Formula	Symmetry	System	Method	Remark	Result
cassiterite (tin(IV) oxide)	-	Cr substituting for Sn (Cr$_{Sn}$), charge +1, spin 1/2, about D2h symmetry, nucleus: O with 1 Cr at 1.90 Å and 2 Sn at 2.12 to 2.14 Å, 1.9 Å from the atom with the most spin, mean of 4 alike	r2SCAN on HSE06 geometries	the ground state is unsure; in a test radical the isotropic part was over 25% off the all-electron value	a$_{iso}$(¹⁷O) 5.16 MHz; electron–nuclear dipolar coupling constant T for ¹⁷O (A∥ = A$_{iso}$ + 2T) 8.67 MHz
clean (001) face of TiSi$_{2}$ in the C54 structure	-	N atom (in C9H17N2Zr; bonded to 2 C and Zr, and to Ti of the surface) of reacted ZrCp(NMe2)3 (split into C9H17N2Zr (on Si and Ti) and C2H6N (on Ti)), θ = 0.64 nm⁻²	RPBE ΔSCF on r2SCAN+rVV10 geometries	its lab check passed, but had no case like this; the thin slab distorts; the surface is metastable, as it has a lower form; other products may be lower	E$_{B}$(N 1s) (E$_{F}$ = 0, calibrated to one experimental line) 398.37 eV
pristine rutile TiO$_{2}$(110)	-	reaction Ti* + CH3SH(g) → Ti(SCH3)* + H* (on O) at a top Ti atom (originally bonded to 5 O), 1.15 nm² slab cell	RPBE//r2SCAN+rVV10	not checked against measurements; sensitive to the slab's thickness	reaction energy of ligand uptake -0.16 eV
precursor complex for the gas-phase SiCl(CH$_{3}$)$_{3}$ + SiHCl → CH$_{3}$Si(CH$_{3}$)$_{2}$SiHCl$_{2}$ insertion	-	multiplicity: singlet	ωB97X-D3(BJ)	-	r_Si–Cl (bond cleaved in the reaction) 2.13 Å; Si–Cl Mayer BO (bond cleaved in the reaction) 0.88; internuclear distance R(Si–Si) of the bond created by the reaction 3.79 Å; MBO(Si–Si) for the bond made in the reaction 0.03; d(Si–Cl) for the bond formed by the reaction 2.55 Å; MBO(Si–Cl) for the bond formed during the reaction 0.40
amorphous In-Zn mixed oxide with a molar In-to-Zn ratio of 2:1	-	Zn atom (bonded to 5 O; to 4 O without the defect; 3.82 Å from the defect) at interstitial H (charge +1; as a hydroxyl; nearest metals In at 2.6 Å, In at 2.6 Å, In at 2.7 Å, Zn at 2.8 Å and Zn at 2.9 Å)	r2SCAN	such values missed their lab check; a learned potential made the glass	⁶⁷Zn C_Q -19.5 MHz; electric field gradient asymmetry parameter 0.34
amorphous In-Zn mixed oxide with a molar In-to-Zn ratio of 5:1	-	In atom (neighbours O at 2.15, 2.17, 2.19, 2.26 and 2.42 Å; H at 1.86 Å; nearest metal In at 3.28 Å; 1.86 Å from the defect) at interstitial H (charge -1; as H on metal; nearest metals In at 1.9 Å, In at 2.0 Å, Zn at 2.7 Å, In at 2.9 Å and In at 3.5 Å)	HSE06 ΔSCF on r2SCAN geometries	not checked against measurements; a learned potential made the glass; usually not the lowest form at this charge; includes a lasting rearrangement of the glass; without the cell's charged background, about 0.2 eV higher per unit of positive charge	ΔBE(In 3d) relative to the In mean in the defect-free film -0.21 eV
cubic Sc2O3	Ia-3	N on O's site, charge +2, C1 symmetry, local vibrational mode: the only one, mainly a stretch of O-N	r2SCAN	-	KE(defect N)/KE(mode) 0.55; mode kinetic energy fraction on O at 1.38 Å from the defect's N 0.45; tilt of the defect N atom's oscillation direction away from ⟨110⟩ 6 degrees
m-zirconium(IV) oxide	-	Al–Cl defect pair (Al$_{Zr}$–Cl$_{O}$), charge -1, spin 1/2, on the O site with 3 Zr at a mean 2.09 Å, about C1 symmetry, nucleus: Al with 5 O at 1.82 to 2.03 Å and 1 Cl at 2.33 Å, part of the defect, 4.64 Å from the atom with the most spin	DD-PBE0 on HSE06 geometries	the sign means little, as η is near 1	quadrupole coupling constant C$_{Q}$(²⁷Al) -4.06 MHz
a-InGaZnO (In:Ga:Zn = 5:1:6)	-	Zn atom (bonded to 4 O; 2.76 Å from the defect) at interstitial H (charge -1; as a hydroxyl; nearest metals Zn at 2.3 Å, Zn at 2.4 Å, Zn at 2.5 Å, In at 2.5 Å and Zn at 2.8 Å)	LAK on r2SCAN geometries	such values missed their lab check; a learned potential made the glass; it may ionize in a larger cell; metals trap two of the electrons, and in HSE06 such forms are almost never as stable as charge +1	⁶⁷Zn C_Q -15.0 MHz
monolayer MoS$_{2}$ with 2.9 H per nm² adsorbed	-	removal of one surface atom as SH(g), 1.40 nm² slab cell	r2SCAN+rVV10	not checked against measurements; a rebuilt layer, which a real surface needn't reach; an upper bound	lowest-energy removal cost among the sites examined, any ligands taken off the surface 0.75 eV
gas-phase ligand-exchange reaction Al(CH$_{3}$)$_{2}$Cl + GeH$_{4}$ → AlH(CH$_{3}$)Cl + GeH$_{3}$CH$_{3}$	-	-	PW6B95-D3(BJ)//ωB97X-D3(BJ)	not checked against measurements	enthalpy of reaction at 298 K 21.2 kJ mol⁻¹
gaseous MoBrCl3	-	-	ωB97M-V//ωB97X-D3(BJ)	-	ground-state multiplicity 3